melilite-type La₂Si₃N₄O₃, (100) surface, 3.9 Å film; DFT (PBEsol); mean distance to the nearest neighbour 1.798 Å; distance between the film's outermost nuclei 2.208 Å; shortest distance between two atoms 1.630 Å
tetragonal C1 Ge3 in P-4m2, neutral vacant Ge site (Va_Ge) (next to 4 Ge), 32-atom cell; RPBE; density of states within about 0.4 eV of the Fermi level 0.137 states/eV per atom
orthorhombic Ag2 W3 in Fmmm, (010) surface, 4.4 Å film; AM05; density of states within about 0.2 eV of the Fermi level 0.607 states/eV per atom
monoclinic Nb1 O4 Y1 in P2₁, (100) surface, 15.3 Å film; r2SCAN meta-GGA; surface energy 1.10 J/m²